First-principles data

Task: estimate the r2SCAN result for AgIn2SbTe2 [Cmc21, orthorhombic] (remark: doubtful: the gap is so narrow that the bands may be inverted).
Answer: hole mass (harmonic mean over directions) 1.128 m_e

Q: What does rVV10 give for a two-dimensional structure of CoI3 [R-3, rhombohedral] (2 ML) (remark: doubtful)?
A: The hole mass (harmonic mean over directions) is 2.414 m_e.

Q: What does HSE06 give for Au2InAlTe4 [I-42m]?
A: The hole mass (harmonic mean over directions) is 0.092 m_e.

Q: What does HSEsol+SOC give for NaTl2AlF6 [Fm-3m] (remark: doubtful)?
A: The hole mass (harmonic mean over directions) is 1.129 m_e.

Task: estimate the r2SCAN result for AlGaBi2V4O16 [P1] (remark: doubtful).
Answer: hole mass (harmonic mean over directions) 1.587 m_e

Q: What does rev-vdW-DF2 give for GeSbTe [Pnna]?
A: The hole mass (harmonic mean over directions) is 0.377 m_e.

Q: What does r2SCAN give for CsK5S6 [Amm2, orthorhombic] (remark: doubtful)?
A: The hole mass (harmonic mean over directions) is 2.764 m_e.

Q: What does mTASK give for Ba3RaTe4 [Pm-3m, cubic]?
A: The hole mass (harmonic mean over directions) is 0.526 m_e.

Task: estimate the mTASK result for a sheet of Hf2ZrS3Se3 [P31m] (2 layers).
Answer: hole mass (harmonic mean over directions) 0.258 m_e

Task: estimate the SOGGA11 result for CaMgTe2Mo2O12 [P-4].
Answer: hole mass (harmonic mean over directions) 3.022 m_e and median energy of the optical transitions 6.933 eV

Q: What does r2SCAN give for LaCuO3 [Pbcm, orthorhombic] (remark: doubtful)?
A: The hole mass (harmonic mean over directions) is 2.147 m_e.

Task: estimate the HSE06+D3(BJ) result for PdPtSn2S8 [P-1, triclinic].
Answer: hole mass (harmonic mean over directions) 0.495 m_e and energy of mixing from PdSnS4 and PtSnS4 in the C2/m structure 0.363 meV/atom

Task: estimate the PBEsol result for In5GaP6 [C2, monoclinic].
Answer: hole mass (harmonic mean over directions) 0.133 m_e, shear modulus (Hill average) 34.82 GPa, Young's modulus (Hill average) 89.49 GPa, Poisson's ratio (Hill average) 0.285 and Vickers hardness (empirical estimate) 5.258 GPa

Q: What does LDA give for a two-dimensional structure of MgCd2Cl6 [C2/m, monoclinic] (1 ML) (remark: doubtful)?
A: The hole mass (harmonic mean over directions) is 1.215 m_e.

Q: What does r2SCAN+SOC give for Sr2AlGeP [P21/m]?
A: The hole mass (harmonic mean over directions) is 0.226 m_e.

Q: What does r2SCAN+D3(BJ) give for a two-dimensional structure of CaMgP2Se6 [R3, rhombohedral] (3 ML)?
A: The hole mass (harmonic mean over directions) is 0.850 m_e.

Q: What does HSE06 give for Sr3SeTe2 [P-3m1, trigonal]?
A: The hole mass (harmonic mean over directions) is 0.399 m_e.

Task: estimate the r2SCAN result for Mg6S5Te [C222, orthorhombic] (remark: doubtful).
Answer: hole mass (harmonic mean over directions) 1.088 m_e

Task: estimate the LAK result for RbSrSb [P4/nmm, tetragonal].
Answer: hole mass (harmonic mean over directions) 1.014 m_e

Q: What does EV93 give for a two-dimensional structure of ScGeBiTe4 [R3m, rhombohedral] (1 ML)?
A: The hole mass (harmonic mean over directions) is 0.412 m_e.

Task: estimate the LDA result for Sb2SSe2 [R-3m, rhombohedral] (remark: doubtful: the k-points may have missed a band edge, or a crossing of bands).
Answer: hole mass (harmonic mean over directions) 0.151 m_e

Task: estimate the PBEsol result for Cs2PbZn2S4 [C2/m, monoclinic].
Answer: hole mass (harmonic mean over directions) 1.135 m_e, shear modulus (Hill average) 18.24 GPa, Young's modulus (Hill average) 45.70 GPa, Poisson's ratio (Hill average) 0.253 and longitudinal speed of sound in a polycrystal 3.304 km/s

Task: estimate the MGGAC result for TaIrZn2 [F-43m, cubic] (remark: doubtful: the gap is so narrow that the bands may be inverted).
Answer: hole mass (harmonic mean over directions) 0.544 m_e

Task: estimate the r2SCAN+rVV10+SOC result for SrPb2F6 [Immm, orthorhombic] (remark: doubtful).
Answer: hole mass (harmonic mean over directions) 3.183 m_e

Q: What does r2SCAN give for Cs3K2AgSb2 [R-3m, rhombohedral] (remark: doubtful)?
A: The hole mass (harmonic mean over directions) is 1.242 m_e.

Task: estimate the PBEsol result for Pb3GeSn8S8Te2Se2 [Cm, monoclinic].
Answer: hole mass (harmonic mean over directions) 0.264 m_e

Q: What does HSE06 give for PbF3 [Fm-3m, cubic]?
A: The hole mass (harmonic mean over directions) is 0.808 m_e.

Q: What does TASK give for ordered Mg0.25Cd0.25Zn0.25Hg0.25S [I-4, tetragonal]?
A: The hole mass (harmonic mean over directions) is 0.504 m_e.

Q: What does r2SCAN give for Al10As8BiP [P-4]?
A: The hole mass (harmonic mean over directions) is 0.285 m_e and the energy of mixing from Al5As4Bi and Al5As4P in the I-4 structure is 8.947 meV/atom.

Q: What does r2SCAN give for ordered Mg0.25Cd0.25Hg0.5Te [R3m, rhombohedral]?
A: The hole mass (harmonic mean over directions) is 0.092 m_e.

Task: estimate the mBEEF result for tetragonal H4NBr (remark: doubtful).
Answer: hole mass (harmonic mean over directions) 1.475 m_e

Task: estimate the PBEsol result for Fe4AsP3Se4 [P1, triclinic].
Answer: hole mass (harmonic mean over directions) 1.072 m_e and energy of mixing from FePSe and FeAsSe in the P21/c structure 8.499 meV/atom